| compound | space group | functional | result |
|---|---|---|---|
| Ho3Cu3Sb4 | I-43d | DFT-r2SCAN | valence-band separation Ev1 − Ev2 0.00 eV |
| tetragonal ScTiFe2 | P4/mmm, tetragonal | DFT-r2SCAN | ε2^inter(3 eV) 14; ε2^inter(5 eV) 8.5 |